First-principles data

HISS gives the N dopant at the O site of amorphous Ga-Zn-O with cation ratio Ga:Zn = 2:1 (O site, first shell in the undefected cell: 2 Ga at 1.85, 1.92 Å + 2 Zn at 2.20, 2.24 Å) (remark: a learned potential made the glass; not checked against measurements, and a related check on crystals missed; one site in one model; may include the glass's own relaxation) a transition level below conduction band (+1/-1) of 1.89 eV and a transition level above valence band (+1/-1) of 2.35 eV.
r2SCAN+rVV10//rev-vdW-DF2 predicts that the reaction Mo((CH3)3CN)2(N(CH3)2)2(NH3)* → Mo((CH3)3CN)2(N(CH3)2)2* + NH3* on Mo/N-terminated β-Mo2N(001) (remark: this method puts whole depositions too far uphill; the program warned about an electronic state) has a reaction energy (each species adsorbed separately) of -0.84 eV.
PBEsol gives perovskite SrTiO3 containing 1 Sr vacancy and 2 interstitial H per 8 formula units (0 K clamped monodomain response, lowest-energy atomic arrangement found, zero-stress geometry in Pm, axes apc ≤ bpc ≤ cpc) (remark: the same calculation in r2SCAN+rVV10 missed its lab check; the cell is polar, so this may be a frozen ferroelectric's response; omits the quantum motion that keeps real SrTiO3 non-polar) a permittivity between fields of ±1 MV/cm (along b) of 110, a polarization induced by 1 MV/cm (along b) of 9.64 μC/cm² and an energy density stored at 1 MV/cm (along b) of 3.75 J/cm³.
a collision-limit estimate on r2SCAN-D4//PBE0-D3(BJ) gives the gas-phase reaction Co(acac)2 → Co(acac) + acac (acac: acetylacetonato) (remark: not checked against measurements) a log10 of an upper bound on the high-pressure rate constant in s⁻¹ (200 °C) of -27.0, a log10 of an upper bound on the high-pressure rate constant in s⁻¹ (300 °C) of -18.6 and a log10 of an upper bound on the high-pressure rate constant in s⁻¹ (400 °C) of -12.8.
B2GP-PLYP-D3(BJ)//ωB97X-D3(BJ) gives the gas-phase dissociative ionization e⁻ + As2H4 → AsH2AsH + H⁺ + 2 e⁻ (parent molecule: diarsane) (remark: this method's mean absolute error is over its lab check's limit) a thermochemical threshold energy at 0 K of 16.54 eV.
rev-vdW-DF2 predicts that Ir(cyclo[CCHCHCHCH]) adsorbed on Al/Ir-terminated IrAl(110) (remark: this method missed its lab check) has a formation energy (against Ir(s), CH4(g) and H2(g)) of 6.22 eV.
harmonic transition-state theory on RPBE//rev-vdW-DF2 predicts that PtI* → Pt* + I* on the Si-terminated PtSi(011) surface (b < a < c setting) has a log10 of the forward rate constant in s⁻¹ (200 °C) of 5.8, a log10 of the forward rate constant in s⁻¹ (300 °C) of 6.9, a log10 of the forward rate constant in s⁻¹ (400 °C) of 7.7 and a log10 of the backward rate constant in s⁻¹ (300 °C, per site at unit coverages) of 11.4.
r2SCAN predicts that an extra O atom in amorphous Ta50Si20N30 (in one cell, at the highest saddle of the easiest endless path, with nearby atoms Ta 1.96, Ta 1.96, Ta 1.97 Å away, without zero-point energy) (remark: not checked against measurements; the glass itself settled at a site, which makes this unsure; for H in metallic glasses such barriers are mostly above the measured ones; a learned potential made the glass) has an activation energy of diffusion of 2.38 eV.
r2SCAN predicts that an O vacancy near the interface of SiO2 on Si0.5Ge0.5(001) strained to Si (0.1 Å into the Si0.5Ge0.5 from interface 2, at a site bonded to 2 Si, Fermi level at the VBM of Si0.5Ge0.5, against O2 molecules) (remark: one site in one model; not checked against measurements) has a formation energy (charge 0) of 5.39 eV.
ωB97M-V//ωB97X-D3(BJ) predicts that the gas-phase dissociation V(NMe2)4⁻ → V(NMe2)3⁻ + NMe2 (remark: not checked against measurements) has a dissociation energy at 0 K of 2.96 eV.
r2SCAN+rVV10 gives Ge2H6 adsorbed on buckled-dimer p(2×2) phase of the clean Si0.5Ge0.5 (100) face (slab cell with a surface area of 1.22 nm²) (remark: one random arrangement of the alloy) a change in the cell's dipole moment on adsorption (positive if its positive end points outward) of 0.38 e Å, a zero-point correction to the adsorption energy of 0.01 eV and a harmonic entropy of adsorption (250 °C, 1 bar) of -154 J/(mol K).
PBEsol predicts that ZrO2 (polar orthorhombic Pca2₁) doped with Y on 6.25% of the cation sublattice and charge-balanced by vacancies on 1.56% of O sites ((001)-oriented film at -1% epitaxial strain, biaxial, one Zr30Y2O63 special quasirandom structure, uniform switching through the Pbcm phase, oxygen ions passing through the cation planes) (remark: not checked against measurements) has a switching barrier of 136.1 meV per formula unit, an energy of the reversed state relative to the start, with the dopants left in place of 2.1 meV per formula unit and a spontaneous polarization (half the charge switched along c) of 66.1 μC/cm².
r2SCAN+rVV10 predicts that Zr-substituted perovskite CaTiO3 (5 Zr on Ti sites per 8 formula units) (SG P1, 1 SQS cell, unstressed) (remark: not checked against measurements) has a largest displacement of O from its ideal site of 0.70 Å.
RPBE//rev-vdW-DF2 predicts that an adlayer of atomic Si on Ni/Si-terminated NiSi(010) (axes b < a < c) (lateral cell area: 1.16 nm²) (remark: not checked against measurements; lies above a mixture of thinner and denser layers in rev-vdW-DF2) has a mean formation energy per adsorbate (10.4 per nm², against SiH4(g) and H2(g)) of -0.09 eV.
r2SCAN predicts that a Zn atom (bonded to 4 O; 3.76 Å from the defect) (the lower in shift of 2 such) at an O vacancy (charge 0; the missing O was bonded to 1 In, 1 Ga and 2 Zn; nearest metals Ga at 1.7 Å, Zn at 1.7 Å, Zn at 1.9 Å, In at 2.8 Å and Ga at 3.5 Å) in amorphous multicomponent oxide with In, Ga and Zn cations in a mole ratio of 1:3:6 (remark: not checked against measurements; a learned potential made the glass; with the core hole its sign may differ) has an initial-state Zn 1s binding-energy shift (relative to its element's mean in the defect-free film) of -0.15 eV and an initial-state Zn 1s binding-energy shift (relative to the same atom without the defect) of -0.07 eV.
r2SCAN-D4//ωB97X-D3(BJ) gives gaseous Mo(NtBu)(NMe2) (name: (tert-butylimido)(dimethylamido)molybdenum) (remark: not checked against measurements) a vertical electron affinity of 0.42 eV, an adiabatic electron affinity of 0.50 eV and an anion vertical detachment energy of 0.48 eV.